DFT results

Compound  Symmetry  Functional  Result
schiavinatoite (NbBO4)  -  r²SCAN, of the electrons alone, at long wavelengths  n_max − n_min 0.018; refractive index (RI) 2.336
NbFeP (niobium iron phosphide)  Pnma, No. 62  DFT (PBEsol)  average volume per atom 12.4 Å³ per atom